Calculated properties

DD-PBE0 on r2SCAN geometries run on Li atom dissolved interstitially in amorphous SnO2, q = +1 e, averaged over the simulation cells (remark: not checked against measurements; a learned potential made the glass; may be too low, as a lower state was found) finished: Em for migration 10 Å away from the lowest-energy site = 1.63 eV
r2SCAN run on an extra Cu atom in amorphous InGaZnO4, charge +2, mean over cells (remark: not checked against measurements; a learned potential made the glass; a saddle is unconfirmed) finished: Em for migration 10 Å away from the lowest-energy site = 2.19 eV
r2SCAN+rVV10 on r2SCAN geometries run on Rh atom dissolved interstitially in amorphous Al2O3, q = 0 e, averaged over the simulation cells (remark: not checked against measurements; a learned potential made the glass) finished: Em for migration 10 Å away from the lowest-energy site = 2.59 eV
r2SCAN run on extra Ru atom in borosilicate glass with four B to 15 Si, q = 0 e, averaged over the simulation cells (remark: not checked against measurements; the glass is a bond-switching model) finished: Em for migration 10 Å away from the lowest-energy site = 1.14 eV
DD-PBE0 on r2SCAN geometries run on an extra Ru atom in amorphous Si4O5N2, charge +1, mean over cells (remark: not checked against measurements; a learned potential made the glass) finished: Em for migration 10 Å away from the lowest-energy site = 1.74 eV
PBEsol on r2SCAN geometries run on an extra Rb atom in amorphous Al2O3, charge +1, mean over cells (remark: not checked against measurements; a learned potential made the glass; a lower path may be missing) finished: Em for migration 10 Å away from the lowest-energy site = 4.47 eV
HSE06 on r2SCAN geometries run on La atom dissolved interstitially in amorphous InGaZnO4, q = +3 e, averaged over the simulation cells (remark: not checked against measurements; a learned potential made the glass; a lower path may be missing) finished: Em for migration 10 Å away from the lowest-energy site = 3.79 eV
PBEsol on r2SCAN geometries run on Zn atom dissolved interstitially in amorphous MgAl2O4, q = +2 e, averaged over the simulation cells (remark: not checked against measurements; a learned potential made the glass; a lower path may be missing) finished: Em for migration 10 Å away from the lowest-energy site = 2.01 eV
r2SCAN run on an extra Ga atom in amorphous Si2N2O, charge +1, mean over cells (remark: not checked against measurements; a learned potential made the glass; the guest binds to a flaw of the glass in some cells) finished: Em for migration 10 Å away from the lowest-energy site = 2.94 eV
HSE06 on r2SCAN geometries run on Al atom dissolved interstitially in amorphous Al2SiO5, q = +3 e, averaged over the simulation cells (remark: not checked against measurements; a learned potential made the glass; a lower path may be missing) finished: Em for migration 10 Å away from the lowest-energy site = 3.11 eV
r2SCAN+rVV10 on r2SCAN geometries run on interstitial Co solute atom in organically modified silicate glass (SiCOH) with two methyl groups to every three Si, q = +1 e, averaged over the simulation cells (remark: not checked against measurements; the glass is a bond-switching model) finished: Em for migration 10 Å away from the lowest-energy site = 0.83 eV
r2SCAN+rVV10 on r2SCAN geometries run on Co atom dissolved interstitially in amorphous HfSiO4, q = +2 e, averaged over the simulation cells (remark: not checked against measurements; a learned potential made the glass) finished: Em for migration 10 Å away from the lowest-energy site = 1.73 eV
r2SCAN+rVV10 on r2SCAN geometries run on one excess Mo atom in hydrogenated a-SiCN at 39 at.% H, q = 0 e, averaged over the simulation cells (remark: not checked against measurements; the glass is a bond-switching model; an electronic state is unsure; a saddle is unconfirmed; a lower path may be missing; charge or spin leaves the guest in some cells) finished: Em for migration 10 Å away from the lowest-energy site = 5.01 eV
r2SCAN run on an extra Mo atom in amorphous SiO2, charge 0, mean over cells (remark: not checked against measurements; a learned potential made the glass; an electronic state is unsure; charge or spin leaves the guest in some cells) finished: Em for migration 10 Å away from the lowest-energy site = 2.22 eV
DD-PBE0 on r2SCAN geometries run on single Rh impurity atom in fluorosilicate glass (FSG) (SiOF) with 7% F, q = +1 e, averaged over the simulation cells (remark: not checked against measurements; the glass is a bond-switching model) finished: Em for migration 10 Å away from the lowest-energy site = 0.51 eV
r2SCAN+rVV10 on r2SCAN geometries run on interstitial Ca in organosilicate glass (SiCOH) with a methyl-to-Si ratio of 1, q = +2 e, averaged over the simulation cells (remark: not checked against measurements; the glass is a bond-switching model; a saddle is unconfirmed) finished: Em for migration 10 Å away from the lowest-energy site = 1.81 eV
PBEsol on r2SCAN geometries run on an extra Li atom in densified amorphous SiO2, charge +1, mean over cells (remark: not checked against measurements; the glass is a bond-switching model) finished: Em for migration 10 Å away from the lowest-energy site = 0.75 eV
r2SCAN+rVV10 on r2SCAN geometries run on K atom dissolved interstitially in amorphous WO3, q = +1 e, averaged over the simulation cells (remark: not checked against measurements; a learned potential made the glass) finished: Em for migration 10 Å away from the lowest-energy site = 0.64 eV
r2SCAN+rVV10 on r2SCAN geometries run on Ag atom dissolved interstitially in amorphous SiO2, q = +1 e, averaged over the simulation cells (remark: the same calculation in r2SCAN missed its lab check; a learned potential made the glass) finished: Em for migration 10 Å away from the lowest-energy site = 0.58 eV
PBEsol on r2SCAN geometries run on an extra Na atom in amorphous AlN, charge +1, mean over cells (remark: not checked against measurements; a learned potential made the glass; a lower path may be missing) finished: Em for migration 10 Å away from the lowest-energy site = 3.12 eV
r2SCAN+rVV10 on r2SCAN geometries run on one excess Y atom in hydrogenated a-SiN at 20 at.% H, q = +1 e, averaged over the simulation cells (remark: not checked against measurements; the glass is a bond-switching model; a lower path may be missing) finished: Em for migration 10 Å away from the lowest-energy site = 4.00 eV
PBEsol on r2SCAN geometries run on single La interstitial in a-C:H with 36% H content, q = 0 e, averaged over the simulation cells (remark: not checked against measurements; the glass is a bond-switching model; charge or spin leaves the guest in some cells; a lower path may be missing) finished: Em for migration 10 Å away from the lowest-energy site = 2.79 eV
PBEsol on r2SCAN geometries run on K atom dissolved interstitially in amorphous AlN, q = +1 e, averaged over the simulation cells (remark: not checked against measurements; a learned potential made the glass; a lower path may be missing) finished: Em for migration 10 Å away from the lowest-energy site = 4.19 eV
HSE06 on r2SCAN geometries run on Rh atom dissolved interstitially in amorphous SiO2, q = 0 e, averaged over the simulation cells (remark: not checked against measurements; a learned potential made the glass) finished: Em for migration 10 Å away from the lowest-energy site = 1.05 eV